Simulation summary

gaseous W(CO)5(thf)⁺, doublet, cation of: pentacarbonyl(tetrahydrofuran)tungsten
functional: ωB97X-D3(BJ)
highest Hirshfeld spin population among the CO ligands: 0.15
Hirshfeld spin population on the tetrahydrofuran ligand: 0.06